Simulation summary

According to PET-OMat-S (machine-learned potential), SC16 gallium(III) arsenide (at 2 GPa) has a frequency of the lowest Γ-point optical mode (negative values denote imaginary frequencies) of 61.61 cm-1.